Calculated properties

crystal	symmetry	system	method	remark	result	observed
Gd3AlS6	Cmc21	-	r2SCAN meta-GGA	-	calculated band gap E_g 2.50 eV	-
BeCdSn2As4	I-42m, #121	-	Boltzmann equation in r²SCAN+rVV10	-	off-diagonal fraction κ_OD/κ_L at 300 K (BTE, r2SCAN) 0.51 %; ratio of the largest to the smallest principal lattice thermal conductivity at 300 K in r2SCAN with van der Waals interactions 1.29; smallest principal value of the lattice thermal conductivity tensor at 300 K from r²SCAN with van der Waals interactions 11.64 W/mK; mean phonon Γ/ω (r2SCAN+vdW, 300 K) 0.5 %; average lattice thermal conductivity at 300 K from the Boltzmann transport equation with r2SCAN 13.86 W/mK	-
KScSe2	R-3m	-	TASK	-	calculated smallest vertical gap minus fundamental gap at the TASK level 0.47 eV	-
Zr4TiN5	I4/m, #87	-	linear response in r²SCAN	-	electron-phonon interaction constant λ 0.98	-
Sr2InOsO6	P21/c, #14	-	r2SCAN meta-GGA	-	compression modulus 163 GPa	-
cubic ZrO2	Fm-3m	-	HSE06 hybrid DFT	-	calculated band gap E_g 5.00 eV	band gap 5.8 eV (cubic fluorite, indirect)
MnFe2Cl8	C2/m	-	r²SCAN+U+rVV10	-	density ρ 2.65 g cm⁻³; decomposition energy (negative if stable) 53 meV per atom	-
Na4Sr2TiAs4	Cc, #9	-	HSE06 hybrid DFT	-	calculated band gap E_g 1.76 eV	-
lutetium oxysulfide (Lu2O2S)	P-3m1, #164	-	G0W0@r²SCAN (with r²SCAN's spin-orbit coupling added)	-	calculated smallest direct gap from G0W0 with spin-orbit coupling 4.74 eV; calculated difference between the direct and fundamental band gaps (G0W0+SOC) 0.05 eV	-
Ba2SmSbO6	Fm-3m	-	HSE06 hybrid DFT	4f levels left out	calculated band gap E_g 5.71 eV	-
Mg4Ga2N	I41/amd, #141	-	HSE06 hybrid DFT	-	calculated band gap E_g 0.00 eV	-
GaCrO3	C2/c, #15	-	HSE06 hybrid DFT	-	calculated band gap E_g 4.66 eV	-
L21 ScPd2Al	-	-	r2SCAN meta-GGA	-	ΔH_f -0.96 eV atom⁻¹	-
CuBCl4	P-42c, #112	-	HSE06 hybrid DFT	-	calculated smallest direct band-gap energy E_g,dir 5.49 eV	-
FeN3O3Cl	P63mc, #186	-	r²SCAN+U+rVV10	-	compression modulus 13 GPa	-
BaMn2O(PO4)2	Pnma, #62	-	a learned potential, quasi-harmonic to first order, on a structure that the potential relaxed and DFT didn't	-	MLIP-predicted CLTE at T = 300 K, averaged over the three axes 7.3 ×10⁻⁶ K⁻¹; mean α_L (ML potential, 300–1000 K) 8.6 ×10⁻⁶ K⁻¹; MLIP-predicted mode-averaged Gruneisen parameter at T = 300 K 0.95; thermal pressure coefficient αK_T at 300 K (MLIP) 2.02 MPa/K; axial thermal expansivity along a at T = 300 K using a machine-learned force field 10.8 ×10⁻⁶ K⁻¹; α_b (300 K, MLIP) 13.7 ×10⁻⁶ K⁻¹	-
La3Mg4Si4	Immm	-	r²SCAN, from the optical spectrum	-	plasma frequency of the Drude term 2.39 eV	-
Zr4GeTe5	C2/m	-	r²SCAN+rVV10	-	modulus of elasticity in shear 38 GPa; Young modulus 93 GPa	-
pyrite-type ruthenium diselenide	-	-	r2SCAN meta-GGA	-	ΔH_f -0.52 eV atom⁻¹	formation enthalpy -38.6 kcal/mol (298 K)
Zr5O2	C2/m, #12	-	r2SCAN meta-GGA	-	line resistivity at 8 nm linewidth and 300 K (square cross-section, r2SCAN) 62.8 μΩ-cm	-
LaAgSi2	Cmcm, #63	-	r²SCAN, from the Fermi surface	-	average plasma frequency 3.60 eV	-
TiS5	Cmcm	-	r²SCAN+D4	only rough, in a semimetal	second-largest principal plasma energy ħω_p as a fraction of the largest 0.60	-
La(CN2)Br	P21/m	-	r2SCAN meta-GGA	-	density ρ 5.05 g cm⁻³; decomposition energy (negative if stable) -32 meV per atom; atomization energy per atom 5.81 eV atom⁻¹	-
DyNiAl	P-62m, #189	-	r²SCAN, for the best-conducting or the mean polarisation	above a zero of ε1 at 1.44 eV that is too damped to count	lowest plasmon energy (best-conducting or mean polarization) 14.93 eV	-
zinc titanium nitride (ZnTiN2)	Pna21, #33	-	r2SCAN meta-GGA	-	net magnetization 0.00 Bohr magnetons per atom	-
ZrMo7	Im-3m	(111) surface	r2SCAN meta-GGA	-	surface energy per unit area 2.96 J/m²	-
LaPd2Ga3	P6/mmm	-	DFT (PBEsol)	-	ΔH_f -0.79 eV atom⁻¹	-
LaBi2O4I	P4/mmm, #123	-	HSE06 hybrid DFT	-	net magnetization 0.00 Bohr magnetons per atom	-
Sr3Ga2N4	Pnna, #52	-	HSE06 hybrid DFT	-	phonon thermal conductivity in the direction of highest conductivity at 300 K from HSE06 Boltzmann transport calculations 3.18 W/mK	-
defect chalcopyrite zinc thiogallate	-	-	a fit to the RPA's screening (on r²SCAN's bands)	-	range-separation parameter 1.27 Å⁻¹	-
BaSrNiWO6	F-43m, #216	-	Meep, on r²SCAN+U with the gap of HSE06	-	WGP ER (λ = 248 nm) 10.7 dB; wire grid polarizer transmission (248 nm) 62 %	-
FeIr7	Fm-3m, #225	-	Meep, on r²SCAN	-	WGP ER (λ = 365 nm) 32.0 dB; wire grid polarizer transmission (365 nm) 74 %	-